At the r2SCAN+rVV10 level, tricarbonyl(trimethylenemethane)ruthenium adsorbed on a full inhibitor layer of butanethiol (bound by BuSH + OH* → C4H9S* + H2O; 3.3 per nm²), less one molecule per cell, on amorphous HfO2 surface bearing 6.7 OH groups per nm² (1.19 nm² surface unit cell) (remark: one patch of a glass that a learned potential made) shows a net molecular charge in the adsorbed state (Bader partitioning) of -0.02 e.